orthorhombic CdMg2Se3 in Immm / HSE06 / calculated minimum direct band gap: 1.605 eV